Computed values

Within HISS, Bi substituting for As (8-fold site) in TaAs2 in C2/m (1 in 32) is found to have a calculated E_gap (HOMO-LUMO) of 0.107 eV.

A neutral Hg-on-Cd antisite (next to 4 Te) in Cd4HgSeTe4 in Cm (30-atom cell) was studied in PBEsol, where its calculated E_gap (HOMO-LUMO) equals 0.094 eV.